Computed values

Compound & Space group & Method & Electronic DOS in a window of about ±0.4 eV centered on the Fermi energy [states/eV per atom] \\
\hline
1T-TiTe2 & P-3m1 & PBEsol & 0.540 \\